Calculated properties

Mg2AsN3 [Cc, no. 9]
functional: an optimally tuned hybrid (PBE-based, with a spin-orbit correction)
theoretical difference between the minimum direct gap and the fundamental gap with the optimally tuned hybrid functional: 0.00 eV

MnNiSe2 [Pmma, no. 51]
functional: r²SCAN+rVV10
decomposition energy ΔEd (compound minus competing phases): 28 meV atom⁻¹

NiNaIO6 [P312, no. 149]
functional: r²SCAN
density: 4.62 g cm⁻³
decomposition energy ΔEd (compound minus competing phases): -7 meV atom⁻¹
E_coh: 3.51 eV per atom

TaTeI [R3m]
functional: r²SCAN
magnetization M: 0.0 μ_B/atom

RuBiSe [P21/c, no. 14]
functional: r²SCAN+rVV10
density: 10.28 g cm⁻³
decomposition energy ΔEd (compound minus competing phases): -43 meV atom⁻¹
E_coh: 4.30 eV per atom

AuAg3Te2 [P-1, no. 2]
functional: r²SCAN+rVV10
enthalpy of formation: -0.1 eV per atom

LiRhAl2 [Fm-3m]
functional: GGA-PBE
bulk modulus B0: 120 GPa

Ba2BiO [I4/mcm]
functional: GGA-PBE
enthalpy of formation: -1.8 eV per atom

MnBa2SiO6 [P21/m, no. 11]
functional: r²SCAN+U
density: 5.24 g cm⁻³
decomposition energy ΔEd (compound minus competing phases): 53 meV atom⁻¹

SrFe2OS2 [Pmmn]
functional: r²SCAN
enthalpy of formation: -1.5 eV per atom

VMgO3 [Pnma, no. 62]
functional: r²SCAN
maximum atomic magnetic moment μ_max: 0.82 μB
magnetization: 0.25 T
abs(P(EF)): 100 %
lowest energy among non-FM spin configurations, referenced to FM: 5 meV per magnetic atom

AuAgF8 [C2/c, no. 15]
functional: GGA-PBE
V/N: 16 Å3/atom

NaAgS [C2/m]
functional: r²SCAN
V/N: 23 Å3/atom

Ca3Li3SbAs2 [P-62m, no. 189]
functional: r²SCAN
theoretical bandgap: 1.3 eV

Al2GeVO6 [R-3]
functional: r²SCAN
V/N: 9 Å3/atom

LiSc2Pd [Fm-3m]
functional: GGA-PBE
enthalpy of formation: -0.4 eV per atom